Simulation summary

| Compound | Space group | System | Theory | Remark | Result |
|---|---|---|---|---|---|
| HfFeGa5 | P4/mmm | -1.2% uniaxial strain along [100] | HSE06 | without LO-TO splitting | top optical phonon 315 cm-1 |
| potassium sodium iridium hydride K2NaIrH6 | Fm-3m | - | AK13 | - | mean electronic relative permittivity 2.615; long-wavelength refractive index (mean over directions) 1.617; birefringence (extraordinary less ordinary index) 0.000 |
| hafnium zirconium oxide HfZrO | P3m1 | - | SCAN+rVV10 | - | volume 15.4 Å³/atom |
| Ti-Ru compound Ti3Ru | Immm | - | r2SCAN | - | volume 15.7 Å³/atom |
| tin lead silicide Sn3Pb3Si2 | P3m1 | - | optB88-vdW | - | energy of formation 0.30 eV/atom |
| tantalum tungsten nitride TaWN2 | Pmn21 | - | r2SCAN | - | lattice constant a 3.082 Å; lattice constant b 5.164 Å; lattice constant c 6.200 Å; density 13.22 g/cm³; mean distance to the nearest neighbour 1.974 Å |
| CdZn3O2S2 | C2 | +2% biaxial strain in the (001) plane | PET-OMAD-S+D3(BJ) (machine-learned potential) | - | volume 16.0 Å³/atom |
| LaTiPt2Zn | I-4m2 | - | PBEsol+DMFT | - | largest lasting moment of a d shell in the paramagnet 0.326 μB; largest instantaneous moment of a d shell 1.643 μB; mass enhancement of the quasiparticles 1.157 |